Computed values

O at the grain boundary of a Σ3 (110) twist bicrystal of bcc Mo (1.19 solutes per nm² of boundary) was studied in RPBE (remark: the same calculation in r2SCAN missed its lab check), where its segregation energy from its most stable site in bulk Mo (negative if bound) (most stable site) equals -1.27 eV.